First-principles data

interstitial O atom in the vicinity of the a-Al2O3/a-InGaZnO4 interface, within amorphous Al2O3, 0.9 Å off interface 2, attached to 2 O in charge state q = +2, to 3 Al in charge state q = -2; r2SCAN (remark: one site in one model; not converged with the cell's size; the same calculation in HSE06 missed its lab check); U_eff = E(q+1) + E(q−1) − 2E(q) at q = -1 -0.35 eV
interstitial H atom in the vicinity of the a-Y2O3/a-SiO2 interface, within amorphous Y2O3, 3.8 Å off interface 1, attached to 1 O in charge state q = +2, to 3 Y in charge state q = -1; HISS (remark: one site in one model; includes a wider rearrangement of the stack; the H stays a proton, with its electrons on the stack's own atoms; not converged with the cell's size; a charge may be bound only by the small cell; its depth differs with its charge; the same calculation in HSE06 missed its lab check); U_eff = E(q+1) + E(q−1) − 2E(q) at q = +1 3.65 eV
interstitial O near the interface of amorphous HfO2 on monolayer WS2, 0.1 Å into the monolayer WS2 from interface 1, bonded to 1 S at charge 0, bonded to 1 H + 1 Hf at charge -2; HISS (remark: one site in one model; the defect moves or rebonds away from this site; the same calculation in HSE06 missed its lab check); U_eff = E(q+1) + E(q−1) − 2E(q) at q = -1 -1.79 eV
silicon vacancy near the interface between SiO2 and Si(001) in model 3, 2.1 Å into Si from interface 1, 4-fold Si-coordinated site; r2SCAN (remark: one site in one model; the defect moves or rebonds away from this site; includes a wider rearrangement of the stack; its rebonding leaves an atom further out short of a bond; the same calculation in HSE06 missed its lab check); U_eff = E(q+1) + E(q−1) − 2E(q) at q = +1 0.39 eV; U_eff = E(q+1) + E(q−1) − 2E(q) at q = 0 0.27 eV; U_eff = E(q+1) + E(q−1) − 2E(q) at q = -1 0.74 eV
interstitial H atom near the interface of HfO2 with GaAs(110), 0.0 Å into the GaAs from interface 2, the lower (110) face of GaAs against HfO2, bonded to 1 H at charge +1, bonded to 1 Hf at charge -1; TASK (remark: one site in one model; the defect moves or rebonds away from this site; the same calculation in HSE06 missed its lab check); U_eff = E(q+1) + E(q−1) − 2E(q) at q = 0 -0.92 eV
V_O defect in the interface region of HfSiO4 on Si(001), interface 2: lower (001) Si face in contact with HfSiO4, site 1.2 Å inside a-HfSiO4, coordinated by 1 Hf + 1 Si; TASK (remark: one site in one model; not converged with the cell's size; a lower structure may be missing; the same calculation in HSE06 missed its lab check); U_eff = E(q+1) + E(q−1) − 2E(q) at q = +1 -0.42 eV
V_Ge near the SiO2/Si0.75Ge0.25(110) interface with Si0.75Ge0.25 coherently strained to Si, depth in Si0.75Ge0.25 = 4.8 Å relative to interface 1, first-shell neighbours 1×Ge, 3×Si; HISS (remark: one site in one model; a nearby site is lower; a lower state of another sort isn't counted; the carrier is trapped on other atoms nearby; the same calculation in HSE06 missed its lab check); U_eff = E(q+1) + E(q−1) − 2E(q) at q = 0 0.78 eV; U_eff = E(q+1) + E(q−1) − 2E(q) at q = -1 0.21 eV
vacant As site close to the coherent, pseudomorphic In0.5Al0.5As/In0.5Ga0.5As(001) interface, depth in In0.5Ga0.5As = 9.5 Å relative to interface 2, first-shell neighbours 2×Ga, 2×In; HSE06 (remark: one site in one model; this method missed its lab check); U_eff = E(q+1) + E(q−1) − 2E(q) at q = +2 -0.58 eV; U_eff = E(q+1) + E(q−1) − 2E(q) at q = +1 1.35 eV
Ga vacancy near the Al2O3/In0.5Ga0.5As(110) interface, distance 9.1 Å into In0.5Ga0.5As from interface 2, (110) lower face of In0.5Ga0.5As meeting Al2O3, site coordinated by 4 As; r2SCAN (remark: one site in one model; the defect moves or rebonds away from this site; the same calculation in HSE06 missed its lab check); U_eff = E(q+1) + E(q−1) − 2E(q) at q = +2 -0.47 eV; U_eff = E(q+1) + E(q−1) − 2E(q) at q = +1 1.21 eV; U_eff = E(q+1) + E(q−1) − 2E(q) at q = 0 -0.33 eV; U_eff = E(q+1) + E(q−1) − 2E(q) at q = -1 -0.18 eV
Si-for-C substitution in the near-interface region of the SiO2/4H-SiC(11-20) stack, distance to interface 1: 0.5 Å, within 4H-SiC, site coordination: 4 Si; TASK (remark: one site in one model; includes a wider rearrangement of the stack; involves a charge that breaks a bond of the interface's own; the same calculation in HSE06 missed its lab check); U_eff = E(q+1) + E(q−1) − 2E(q) at q = +1 1.94 eV; U_eff = E(q+1) + E(q−1) − 2E(q) at q = 0 0.43 eV; U_eff = E(q+1) + E(q−1) − 2E(q) at q = -1 0.74 eV
O interstitial at the a-SiO2/a-InGaZnO4 interface, structural model 2, 6.3 Å into the amorphous InGaZnO4 from interface 2, bonded to 1 Ga + 1 In + 1 Zn at charge +2, bonded to 1 Ga + 1 In + 1 Zn at charge -2; HSE06 (remark: one site in one model; the defect moves or rebonds away from this site; its depth differs with its charge; this method missed its lab check); U_eff = E(q+1) + E(q−1) − 2E(q) at q = 0 1.04 eV
Hf-on-Si substitution near the interface between an orthorhombic Hf0.5Zr0.5O2(100) overlayer and amorphous SiO2, at a depth of 1.0 Å in amorphous SiO2 from interface 2, 5-fold coordinated by O; HISS (remark: one site in one model; involves a charge at which the stack's own anions bond to each other; the same calculation in HSE06 missed its lab check); U_eff = E(q+1) + E(q−1) − 2E(q) at q = +1 -0.70 eV
interstitial H atom near the interface of Al2SiO5 with GaN(0001), a-Al2SiO5/GaN(000-1) (N face) interface 2, 2.3 Å into the a-Al2SiO5, 2 O bonded at q = +1, 1 Al bonded at q = -1; TASK (remark: one site in one model; the H stays a proton, with its electrons on the stack's own atoms; the same calculation in HSE06 missed its lab check); U_eff = E(q+1) + E(q−1) − 2E(q) at q = 0 -3.22 eV
interstitial O near the interface of ZrO2/SiO2 on Si(001), 0.9 Å into the amorphous SiO2 from interface 1, the upper (001) face of Si against SiO2, bonded to 2 Si at charge +1, bonded to 2 Si at charge -2; HISS (remark: one site in one model; its rebonding leaves an atom further out short of a bond; the defect moves or rebonds away from this site; not converged with the cell's size; its depth differs with its charge; the same calculation in HSE06 missed its lab check); U_eff = E(q+1) + E(q−1) − 2E(q) at q = -1 -2.19 eV
interstitial O atom in the vicinity of the a-HfO2/a-In2O3 interface, at a depth of 2.3 Å in amorphous In2O3 from interface 2, bonded to 1 In + 1 O for q = +2 and to 3 In for q = -2; HSE06 (remark: one site in one model; not converged with the cell's size; this method missed its lab check); U_eff = E(q+1) + E(q−1) − 2E(q) at q = +1 0.35 eV
Ga vacancy near the SiO2/GaN(1-100) interface, depth in GaN = 0.6 Å relative to interface 2, first-shell neighbours 3×N, 1×O; r2SCAN (remark: one site in one model; a nearby site is lower; a lower state of another sort isn't counted; includes a wider rearrangement of the stack; not converged with the cell's size; the same calculation in HSE06 missed its lab check); U_eff = E(q+1) + E(q−1) − 2E(q) at q = -1 -0.60 eV; U_eff = E(q+1) + E(q−1) − 2E(q) at q = -2 0.04 eV
vacancy on the Ge site near the interface of SiO2 and relaxed Si0.25Ge0.75 (001), depth in Si0.25Ge0.75 = 6.1 Å relative to interface 2, first-shell neighbours 3×Ge, 1×Si; r2SCAN (remark: one site in one model; not converged with the cell's size; the same calculation in HSE06 missed its lab check); U_eff = E(q+1) + E(q−1) − 2E(q) at q = +1 0.41 eV; U_eff = E(q+1) + E(q−1) − 2E(q) at q = 0 0.26 eV
silicon vacancy close to the Si(001)/Al2O3 interface, 8.6 Å into the Si from interface 2, the lower (001) face of Si against Al2O3, at a site bonded to 4 Si; HISS (remark: one site in one model; a broken-symmetry spin state; the same calculation in HSE06 missed its lab check); U_eff = E(q+1) + E(q−1) − 2E(q) at q = 0 0.75 eV
O vacancy near the interface of orthorhombic HfO2(100) on amorphous Al2O3, 5.9 Å into orthorhombic HfO2 from interface 1, site bonded to 3 Hf; TASK (remark: one site in one model; the same calculation in HSE06 missed its lab check); U_eff = E(q+1) + E(q−1) − 2E(q) at q = 0 1.12 eV; U_eff = E(q+1) + E(q−1) − 2E(q) at q = -1 -0.14 eV
O interstitial in amorphous In-Ga-O (In:Ga = 1:5), where, in charge state 0, a peroxide bond joins an O lying 2.00 and 2.02 Å from two Ga atoms to an O lying 1.86 Å from Ga and 2.52 Å from In; r2SCAN (remark: a learned potential made the glass; not checked against measurements, and a related check on crystals missed; a single hole may be bound too weakly; one site in one model; includes a lasting rearrangement of the glass); correlation energy U -0.59 eV
interstitial H near the interface of amorphous Al2O3 on ZnO(11-20), 0.8 Å deep on the ZnO side of interface 1, q = +1 bonds to 1 O, q = -1 bonds to 2 Zn; r2SCAN (remark: one site in one model; not converged with the cell's size; its depth differs with its charge; the same calculation in HSE06 missed its lab check); U_eff = E(q+1) + E(q−1) − 2E(q) at q = 0 -3.46 eV
interstitial O atom near the interface of Al2O3 with GaN(0001), interface 2: N-polar GaN (000-1) vs. amorphous Al2O3, site 5.1 Å inside the Al2O3, bonded to 2 Al + 1 O when charged 0, to 3 Al when charged -2; r2SCAN (remark: one site in one model; the defect moves or rebonds away from this site; its depth differs with its charge; the same calculation in HSE06 missed its lab check); U_eff = E(q+1) + E(q−1) − 2E(q) at q = -1 -0.24 eV
V_O near the interfaces of an Al2O3/SiO2 bilayer on Si(001), lower Si(001)/a-SiO2 interface (interface 4), 0.9 Å into the a-SiO2, site bonded to 2 Si; r2SCAN (remark: one site in one model; includes a wider rearrangement of the stack; not converged with the cell's size; the same calculation in HSE06 missed its lab check); U_eff = E(q+1) + E(q−1) − 2E(q) at q = +1 -2.24 eV
interstitial Ga near the interface of amorphous Al2O3 on amorphous InGa3Zn2O8, 1.3 Å into the amorphous InGa3Zn2O8 from interface 1, bonded to 4 O at charge +3, bonded to 1 Ga + 3 O at charge +1; HSE06 (remark: one site in one model; includes a wider rearrangement of the stack; the defect moves or rebonds away from this site; not converged with the cell's size; an unsure charge correction; this method missed its lab check); U_eff = E(q+1) + E(q−1) − 2E(q) at q = +2 -2.23 eV